{"compound": "BeCdSi2P4", "space_group": "I-4", "method": "DFT-PBEsol", "formation energy [eV/atom]": -0.25}
{"compound": "Ni₂Pd₅Co₃", "space_group": "P3m1", "method": "SOGGA", "remark": "doubtful: it includes the strain energy of another functional's geometry", "formation energy [eV/atom]": 0.09}
{"compound": "ordered Hf₀.₆Zr₀.₄Se₂", "space_group": "C2/m", "system": "atomically thin sheet, 1 ML", "method": "r2SCAN+D3(BJ)-ATM", "remark": "doubtful: it includes the strain energy of another functional's geometry", "formation energy [eV/atom]": -1.49}
{"compound": "YBi2Cu3O6", "space_group": "C2/m", "method": "SevenNet-0+D3(BJ) (machine-learned potential)", "formation energy [eV/atom]": -1.39}